Relaxed structures from a DFT study of the reaction O-SiH2(NEt2)* + H2O → O-SiH2(OH)* + HNEt2 (co-reactant's ligand exchange; following O-H* + SiH2(NEt2)2 → O-SiH2(NEt2)* + HNEt2; the grafted Si is bonded to one O of the surface) on hydroxylated α-Al2O3(0001), with 15.3 bridging OH per nm²

They can include metastable forms, forms that only their symmetry keeps from distorting, and reference structures, such as a clean host or a free molecule. Many lattices were held, and may come from another functional. Learned potentials proposed many of the starting structures, and made any amorphous part.

A slab (49 Al, 23 H, 85 O and 1 Si atoms), relaxed in r2SCAN+rVV10 with the first 35 atoms held:
158
Lattice="12.5758 0 0 -6.2879 10.891 0 0 0 25" pbc="T T F"
Al 0.001 0 6
Al 8.085 1.556 6
Al 3.594 3.112 6
Al -0.897 4.668 6
Al 7.187 6.224 6
Al 2.696 7.78 6
Al -1.796 9.335 6
O 11.002 0.59 6.137
O 1.299 1.069 6.137
O 3.871 1.453 6.137
O 6.511 2.146 6.137
O 9.383 2.625 6.137
O -0.621 3.009 6.137
O 2.019 3.702 6.137
O 4.892 4.181 6.137
O 7.464 4.565 6.137
O -2.472 5.258 6.137
O 0.401 5.737 6.137
O 2.972 6.121 6.137
O 5.612 6.814 6.137
O -4.091 7.293 6.137
O -1.519 7.677 6.137
O 1.121 8.369 6.137
O 3.994 8.848 6.137
O 6.565 9.233 6.137
O -3.37 9.925 6.137
O -0.498 10.404 6.137
O 2.074 10.788 6.137
Al 5.39 1.038 7.002
Al 0.899 2.594 7.002
Al 8.984 4.149 7.002
Al 4.492 5.705 7.002
Al 0.001 7.261 7.002
Al -4.49 8.817 7.002
Al 3.594 10.373 7.002
Al 2.696 0.52 7.278
Al 10.78 2.075 7.278
Al 6.288 3.631 7.279
Al 1.798 5.187 7.279
Al -2.695 6.742 7.278
Al 5.39 8.299 7.28
Al 0.899 9.855 7.278
O 4.277 0.066 8.278
O 6.788 0.559 8.276
O 9.599 0.933 8.276
O -0.214 1.624 8.277
O 2.297 2.115 8.274
O 5.107 2.487 8.276
O 7.869 3.179 8.279
O 10.38 3.673 8.275
O 0.617 4.046 8.277
O 3.377 4.737 8.282
O 5.889 5.226 8.275
O 8.7 5.6 8.278
O -1.112 6.289 8.281
O 1.398 6.782 8.278
O 4.205 7.153 8.282
O 6.971 7.846 8.278
O -3.092 8.337 8.276
O -0.282 8.71 8.278
O 2.479 9.403 8.278
O 4.992 9.895 8.275
O -4.773 10.267 8.276
Al 0.003 0.001 9.149
Al -0.896 4.665 9.144
Al 7.184 6.221 9.148
Al 2.694 7.781 9.15
Al -1.795 9.334 9.146
Al 8.087 1.555 9.15
Al 3.595 3.11 9.15
Al 5.389 1.038 9.606
Al 0.901 2.596 9.608
Al 8.979 4.151 9.606
Al 4.483 5.705 9.613
Al 0.002 7.261 9.606
Al -4.494 8.819 9.605
Al 3.594 10.374 9.606
O -0.628 3.235 10.446
O 8.363 0.124 10.457
O 11.188 0.48 10.46
O 1.113 0.963 10.459
O 3.871 1.675 10.457
O 6.698 2.032 10.464
O 9.197 2.523 10.463
O 2.209 3.588 10.459
O 4.709 4.073 10.46
O 7.463 4.789 10.461
O -2.286 5.148 10.467
O 0.22 5.64 10.477
O 2.957 6.343 10.482
O 5.798 6.7 10.459
O 8.295 7.187 10.458
O -1.521 7.894 10.464
O 1.308 8.258 10.463
O 3.81 8.739 10.455
O 6.565 9.459 10.457
O -3.183 9.812 10.46
O -0.682 10.296 10.459
Al 2.697 0.517 11.385
Al 10.781 2.075 11.381
Al 6.29 3.627 11.386
Al 1.805 5.174 11.417
Al -2.71 6.739 11.377
Al 5.398 8.301 11.382
Al 0.906 9.853 11.376
Al 12.556 0.024 11.717
Al 8.064 1.575 11.719
Al 3.577 3.127 11.714
Al -0.909 4.681 11.702
Al 7.158 6.241 11.715
Al 2.689 7.796 11.713
Al -1.818 9.358 11.71
O 0.627 4.207 12.538
H -0.615 6.901 12.529
O 4.237 7.326 12.541
O 6.942 0.434 12.602
H 4.819 0.602 12.647
O 9.608 1.108 12.562
O -0.421 1.549 12.614
O 2.447 1.996 12.595
H 0.334 2.165 12.633
O 5.117 2.649 12.559
O 7.661 3.096 12.624
O -2.032 3.567 12.612
O 3.171 4.639 12.616
O 6.04 5.109 12.605
O 8.704 5.771 12.566
O -1.307 6.22 12.631
O 6.768 7.767 12.618
O -2.945 8.223 12.593
H 7.52 8.385 12.639
O -0.277 8.869 12.557
O 2.284 9.323 12.605
O 5.138 9.784 12.593
H 3.041 9.935 12.634
O -4.768 10.434 12.561
O -2.218 10.872 12.621
H 8.417 3.71 12.65
H 3.912 5.267 12.665
O 1.595 6.701 12.696
H 7.334 0.15 13.433
H 2.817 1.733 13.442
H -1.622 3.261 13.427
H 6.43 4.824 13.437
H -2.584 7.972 13.447
H 5.495 9.496 13.438
H 9.775 1.356 13.472
H 5.28 2.9 13.469
H 0.756 4.407 13.474
H 8.844 6.052 13.471
H 4.425 7.471 13.468
H -0.115 9.134 13.465
H -4.603 10.693 13.468
Si 1.496 6.76 14.321
H -0.473 5.799 14.374
H 1.088 8.114 14.772
O 0.367 5.678 14.856
H 2.766 6.405 14.993

A slab (49 Al, 23 H, 85 O and 1 Si atoms), relaxed in r2SCAN+rVV10 with the first 35 atoms held:
158
Lattice="12.5758 0 0 -6.2879 10.891 0 0 0 25" pbc="T T F"
Al 0.001 0 6
Al 8.085 1.556 6
Al 3.594 3.112 6
Al -0.897 4.668 6
Al 7.187 6.224 6
Al 2.696 7.78 6
Al -1.796 9.335 6
O 11.002 0.59 6.137
O 1.299 1.069 6.137
O 3.871 1.453 6.137
O 6.511 2.146 6.137
O 9.383 2.625 6.137
O -0.621 3.009 6.137
O 2.019 3.702 6.137
O 4.892 4.181 6.137
O 7.464 4.565 6.137
O -2.472 5.258 6.137
O 0.401 5.737 6.137
O 2.972 6.121 6.137
O 5.612 6.814 6.137
O -4.091 7.293 6.137
O -1.519 7.677 6.137
O 1.121 8.369 6.137
O 3.994 8.848 6.137
O 6.565 9.233 6.137
O -3.37 9.925 6.137
O -0.498 10.404 6.137
O 2.074 10.788 6.137
Al 5.39 1.038 7.002
Al 0.899 2.594 7.002
Al 8.984 4.149 7.002
Al 4.492 5.705 7.002
Al 0.001 7.261 7.002
Al -4.49 8.817 7.002
Al 3.594 10.373 7.002
Al 2.696 0.519 7.277
Al 10.78 2.075 7.279
Al 6.289 3.631 7.278
Al 1.798 5.187 7.279
Al -2.694 6.742 7.278
Al 5.39 8.299 7.279
Al 0.899 9.855 7.278
O 4.277 0.066 8.276
O 6.788 0.559 8.276
O 9.599 0.933 8.278
O -0.215 1.625 8.278
O 2.297 2.115 8.273
O 5.108 2.487 8.275
O 7.87 3.178 8.279
O 10.381 3.672 8.277
O 0.616 4.046 8.279
O 3.378 4.736 8.28
O 5.89 5.227 8.274
O 8.701 5.6 8.278
O -1.111 6.288 8.281
O 1.398 6.781 8.279
O 4.206 7.153 8.281
O 6.97 7.847 8.278
O -3.094 8.338 8.274
O -0.282 8.709 8.276
O 2.479 9.403 8.278
O 4.991 9.895 8.276
O -4.775 10.268 8.276
Al 0.001 0.001 9.148
Al 3.596 3.11 9.146
Al -0.896 4.665 9.15
Al 7.185 6.222 9.147
Al -1.796 9.333 9.146
Al 8.087 1.555 9.152
Al 2.694 7.782 9.15
Al 5.391 1.035 9.606
Al 0.899 2.596 9.607
Al 8.981 4.15 9.607
Al 4.487 5.704 9.61
Al 0.001 7.263 9.606
Al -4.496 8.821 9.603
Al 3.591 10.374 9.608
O 8.362 0.121 10.461
O 11.187 0.481 10.462
O 1.111 0.966 10.46
O 3.871 1.674 10.456
O 6.699 2.032 10.462
O 9.198 2.522 10.465
O -0.624 3.238 10.455
O 2.211 3.587 10.456
O 4.713 4.071 10.454
O 7.464 4.79 10.46
O -2.285 5.147 10.469
O 0.221 5.639 10.482
O 2.963 6.344 10.477
O 5.798 6.7 10.46
O 8.293 7.188 10.456
O -1.53 7.894 10.452
O 1.311 8.255 10.463
O 3.809 8.741 10.458
O 6.564 9.46 10.457
O -3.187 9.815 10.457
O -0.685 10.293 10.457
Al 2.695 0.518 11.381
Al 10.781 2.077 11.383
Al 6.294 3.627 11.383
Al 1.813 5.175 11.4
Al -2.711 6.743 11.372
Al 5.396 8.3 11.383
Al 0.901 9.852 11.388
Al 12.552 0.021 11.716
Al 8.064 1.572 11.723
Al 3.584 3.122 11.708
Al -0.912 4.689 11.717
Al 7.159 6.242 11.715
Al 2.688 7.796 11.715
Al -1.819 9.362 11.71
O 0.634 4.219 12.543
H -0.606 6.908 12.467
O 4.235 7.326 12.546
O -0.278 8.874 12.527
O 6.933 0.44 12.593
H 4.824 0.594 12.646
O 9.61 1.107 12.564
O -0.42 1.548 12.618
O 2.447 2.002 12.6
H 0.344 2.15 12.623
O 5.12 2.65 12.559
O 7.664 3.096 12.623
O -2.031 3.568 12.616
H 8.419 3.71 12.649
O 3.186 4.639 12.603
O 6.042 5.108 12.604
H 3.929 5.265 12.642
O 8.707 5.774 12.564
O -1.303 6.241 12.616
O 6.77 7.768 12.617
O -2.956 8.231 12.584
H 7.524 8.384 12.631
O 2.268 9.31 12.622
O 5.139 9.782 12.599
O -4.77 10.44 12.56
O -2.224 10.877 12.617
O 1.605 6.675 12.688
H 3.022 9.926 12.665
H 7.26 0.147 13.447
H 2.844 1.717 13.429
H -1.626 3.261 13.433
H 6.434 4.822 13.434
H 5.516 9.497 13.436
H 9.77 1.353 13.475
H 5.278 2.911 13.467
H 0.896 4.297 13.464
H 8.844 6.054 13.47
H 4.385 7.542 13.467
H -2.629 8.008 13.458
H -0.105 8.893 13.472
H -4.604 10.7 13.467
Si 1.514 6.648 14.312
H -0.656 6.842 14.419
H 1.587 5.25 14.816
O 0.092 7.289 14.853
H 2.583 7.444 14.952

A slab (49 Al, 23 H, 85 O and 1 Si atoms), relaxed in r2SCAN+rVV10 with the first 35 atoms held:
158
Lattice="12.5758 0 0 -6.2879 10.891 0 0 0 25" pbc="T T F"
Al 0.001 0 6
Al 8.085 1.556 6
Al 3.594 3.112 6
Al -0.897 4.668 6
Al 7.187 6.224 6
Al 2.696 7.78 6
Al -1.796 9.335 6
O 11.002 0.59 6.137
O 1.299 1.069 6.137
O 3.871 1.453 6.137
O 6.511 2.146 6.137
O 9.383 2.625 6.137
O -0.621 3.009 6.137
O 2.019 3.702 6.137
O 4.892 4.181 6.137
O 7.464 4.565 6.137
O -2.472 5.258 6.137
O 0.401 5.737 6.137
O 2.972 6.121 6.137
O 5.612 6.814 6.137
O -4.091 7.293 6.137
O -1.519 7.677 6.137
O 1.121 8.369 6.137
O 3.994 8.848 6.137
O 6.565 9.233 6.137
O -3.37 9.925 6.137
O -0.498 10.404 6.137
O 2.074 10.788 6.137
Al 5.39 1.038 7.002
Al 0.899 2.594 7.002
Al 8.984 4.149 7.002
Al 4.492 5.705 7.002
Al 0.001 7.261 7.002
Al -4.49 8.817 7.002
Al 3.594 10.373 7.002
Al 2.696 0.519 7.278
Al 10.78 2.075 7.279
Al 6.289 3.631 7.278
Al 1.797 5.187 7.279
Al -2.694 6.742 7.278
Al 5.39 8.299 7.28
Al 0.899 9.855 7.278
O 4.277 0.066 8.278
O 6.788 0.559 8.276
O 9.599 0.932 8.277
O -0.214 1.624 8.278
O 2.297 2.116 8.276
O 5.107 2.487 8.276
O 7.869 3.178 8.278
O 10.381 3.671 8.274
O 0.618 4.046 8.279
O 3.377 4.736 8.282
O 5.888 5.226 8.275
O 8.7 5.599 8.276
O -1.111 6.289 8.28
O 1.399 6.782 8.279
O 4.205 7.153 8.282
O 6.97 7.846 8.278
O -3.093 8.338 8.275
O -0.281 8.711 8.277
O 2.479 9.403 8.278
O 4.991 9.895 8.276
O -4.773 10.268 8.276
Al 0.002 0.001 9.149
Al 3.596 3.11 9.145
Al 7.186 6.221 9.149
Al 2.693 7.783 9.149
Al -1.795 9.333 9.147
Al 8.088 1.555 9.15
Al -0.897 4.665 9.15
Al 5.392 1.036 9.605
Al 0.898 2.597 9.61
Al 8.981 4.15 9.606
Al 4.486 5.705 9.61
Al -0.001 7.261 9.608
Al -4.494 8.817 9.605
Al 3.593 10.375 9.607
O 8.362 0.122 10.458
O 11.188 0.48 10.461
O 1.114 0.965 10.461
O 3.87 1.673 10.456
O 6.698 2.031 10.462
O 9.197 2.52 10.461
O -0.625 3.236 10.453
O 2.21 3.589 10.469
O 4.709 4.072 10.461
O 7.462 4.789 10.458
O -2.286 5.146 10.458
O 0.22 5.638 10.473
O 2.961 6.339 10.483
O 5.798 6.7 10.459
O 8.296 7.186 10.457
O -1.521 7.901 10.459
O 1.307 8.257 10.466
O 3.808 8.74 10.455
O 6.565 9.46 10.457
O -3.185 9.813 10.459
O -0.683 10.297 10.461
Al 2.694 0.513 11.383
Al 10.783 2.077 11.384
Al 6.297 3.627 11.382
Al 1.795 5.179 11.405
Al -2.702 6.738 11.378
Al 5.399 8.301 11.382
Al 0.902 9.853 11.382
Al 12.554 0.023 11.718
Al 8.066 1.575 11.718
Al 3.586 3.111 11.703
Al -0.917 4.691 11.717
Al 7.162 6.243 11.717
Al 2.689 7.798 11.712
Al -1.821 9.352 11.71
O 4.237 7.324 12.541
O 6.943 0.438 12.605
H 4.823 0.599 12.639
O 9.607 1.102 12.562
O -0.422 1.546 12.618
O 2.454 2.001 12.607
H 0.331 2.163 12.64
O 5.124 2.644 12.557
O 7.664 3.097 12.62
O -2.042 3.56 12.603
H 8.419 3.712 12.643
O 0.622 4.226 12.552
O 3.21 4.637 12.624
O 6.037 5.107 12.601
H 3.965 5.256 12.619
O 8.702 5.764 12.557
O -1.334 6.216 12.612
H -0.623 6.878 12.618
O 6.77 7.768 12.617
O -2.949 8.223 12.596
H 7.529 8.377 12.641
O -0.281 8.877 12.572
O 2.273 9.318 12.614
O 5.139 9.781 12.598
O -4.767 10.439 12.561
O -2.218 10.873 12.619
O 1.605 6.689 12.687
H 3.029 9.933 12.651
H 7.343 0.157 13.433
H 2.844 1.705 13.434
H -1.654 3.285 13.438
H 6.425 4.829 13.435
H -2.572 7.945 13.435
H 5.512 9.495 13.436
H 9.778 1.355 13.47
H 5.292 2.889 13.467
H 0.781 4.393 13.493
H 8.882 6.009 13.466
H 4.377 7.55 13.462
H -0.169 9.192 13.471
H -4.603 10.687 13.471
H 2.502 4.735 14.26
Si 1.614 6.687 14.319
H 2.703 7.554 14.838
O 1.832 5.143 14.858
H 0.326 7.152 14.881

A slab (49 Al, 23 H, 85 O and 1 Si atoms), relaxed in r2SCAN+rVV10 with the first 35 atoms held:
158
Lattice="12.5758 0 0 -6.2879 10.891 0 0 0 25" pbc="T T F"
Al 0.001 0 6
Al 8.085 1.556 6
Al 3.594 3.112 6
Al -0.897 4.668 6
Al 7.187 6.224 6
Al 2.696 7.78 6
Al -1.796 9.335 6
O 11.002 0.59 6.137
O 1.299 1.069 6.137
O 3.871 1.453 6.137
O 6.511 2.146 6.137
O 9.383 2.625 6.137
O -0.621 3.009 6.137
O 2.019 3.702 6.137
O 4.892 4.181 6.137
O 7.464 4.565 6.137
O -2.472 5.258 6.137
O 0.401 5.737 6.137
O 2.972 6.121 6.137
O 5.612 6.814 6.137
O -4.091 7.293 6.137
O -1.519 7.677 6.137
O 1.121 8.369 6.137
O 3.994 8.848 6.137
O 6.565 9.233 6.137
O -3.37 9.925 6.137
O -0.498 10.404 6.137
O 2.074 10.788 6.137
Al 5.39 1.038 7.002
Al 0.899 2.594 7.002
Al 8.984 4.149 7.002
Al 4.492 5.705 7.002
Al 0.001 7.261 7.002
Al -4.49 8.817 7.002
Al 3.594 10.373 7.002
Al 2.696 0.519 7.278
Al 10.78 2.075 7.279
Al 6.289 3.631 7.278
Al 1.797 5.187 7.279
Al -2.694 6.742 7.279
Al 5.391 8.299 7.279
Al 0.898 9.855 7.278
O 4.277 0.066 8.278
O 6.788 0.558 8.277
O 9.597 0.932 8.279
O -0.215 1.624 8.278
O 2.296 2.116 8.275
O 5.107 2.487 8.276
O 7.87 3.178 8.278
O 10.381 3.671 8.275
O 0.616 4.046 8.278
O 3.377 4.736 8.281
O 5.888 5.226 8.274
O 8.7 5.599 8.276
O -1.11 6.289 8.28
O 1.399 6.783 8.279
O 4.206 7.154 8.281
O 6.97 7.846 8.277
O -3.094 8.338 8.274
O -0.28 8.71 8.278
O 2.479 9.403 8.278
O 4.991 9.895 8.276
O -4.774 10.268 8.275
Al 0.003 0.001 9.148
Al 3.595 3.11 9.149
Al -0.897 4.665 9.149
Al 7.186 6.222 9.148
Al 2.694 7.782 9.143
Al -1.796 9.332 9.149
Al 8.085 1.556 9.151
Al 5.389 1.036 9.606
Al 0.898 2.596 9.608
Al 8.98 4.15 9.606
Al 4.488 5.704 9.61
Al 0.001 7.263 9.611
Al -4.492 8.818 9.604
Al 3.592 10.377 9.606
O 8.361 0.118 10.466
O 11.187 0.48 10.462
O 1.112 0.964 10.459
O 3.869 1.675 10.457
O 6.698 2.033 10.461
O 9.197 2.519 10.463
O -0.623 3.237 10.456
O 2.205 3.588 10.463
O 4.707 4.073 10.46
O 7.462 4.788 10.459
O -2.286 5.146 10.458
O 0.223 5.64 10.479
O 2.96 6.342 10.474
O 5.801 6.701 10.456
O 8.296 7.186 10.457
O -1.526 7.898 10.451
O 1.315 8.261 10.469
O 3.81 8.742 10.458
O 6.566 9.46 10.454
O -3.186 9.812 10.459
O -0.686 10.294 10.46
Al 2.696 0.514 11.382
Al 10.783 2.077 11.384
Al 6.29 3.627 11.385
Al 1.805 5.176 11.411
Al -2.702 6.741 11.375
Al 5.406 8.303 11.377
Al 0.892 9.856 11.385
Al 12.556 0.025 11.717
Al 8.067 1.577 11.72
Al 3.575 3.121 11.712
Al -0.921 4.693 11.715
Al 7.163 6.241 11.715
Al 2.7 7.79 11.696
Al -1.821 9.354 11.718
O 4.245 7.331 12.527
O -0.275 8.876 12.542
O 6.927 0.445 12.582
H 4.821 0.598 12.639
O 9.608 1.1 12.564
O -0.421 1.547 12.618
O 2.443 1.996 12.598
H 0.338 2.157 12.636
O 5.115 2.653 12.562
O 7.661 3.096 12.623
O -2.044 3.561 12.603
H 8.415 3.713 12.645
O 0.619 4.224 12.559
O 3.17 4.632 12.618
O 6.039 5.111 12.606
O 8.706 5.765 12.557
O -1.327 6.221 12.611
H -0.61 6.876 12.577
O 6.771 7.767 12.616
O -2.949 8.223 12.597
H 7.53 8.377 12.642
O 2.302 9.327 12.627
O 5.142 9.784 12.595
H 3.057 9.949 12.631
O -4.768 10.434 12.558
O -2.223 10.876 12.616
H 3.918 5.253 12.66
O 1.617 6.687 12.692
H 2.827 1.717 13.434
H -1.654 3.28 13.436
H 6.435 4.827 13.435
H -2.578 7.948 13.44
H 5.516 9.488 13.429
H 7.194 0.21 13.473
H 9.774 1.357 13.472
H 5.267 2.923 13.469
H 0.763 4.421 13.487
H 8.882 6.013 13.465
H 4.455 7.421 13.456
H -0.1 8.913 13.488
H -4.595 10.678 13.467
H 1.733 8.861 14.227
Si 1.679 6.728 14.323
H 3.035 6.41 14.837
O 1.263 8.239 14.834
H 0.707 5.771 14.908

A free molecule (4 C, 11 H and 1 N atoms), relaxed in r2SCAN+rVV10:
16
pbc="F F F"
C -2.05 1.015 0.948
C -1.311 0.097 -0.005
N 0.128 0.286 0.095
C 0.883 -0.655 -0.719
C 2.375 -0.496 -0.502
H -1.777 0.801 1.987
H -3.131 0.884 0.858
H -1.807 2.06 0.745
H -1.605 -0.954 0.186
H -1.604 0.315 -1.039
H 0.586 -1.704 -0.523
H 0.634 -0.459 -1.77
H 2.937 -1.191 -1.13
H 2.691 0.523 -0.738
H 2.641 -0.702 0.54
H 0.409 0.182 1.067
